Calculated properties

| formula | symmetry | case | functional | length of lattice vector a [Å] | b-axis length [Å] | c-axis length [Å] | minimum distance between the two germanium atoms [Å] |
|---|---|---|---|---|---|---|---|
| monoclinic Cd$_{4}$Sr$_{6}$GeP$_{7}$ | #8 | dopants on mutually distant sites | r²SCAN | 13.97 | 8.658 | 16.25 | 6.264 |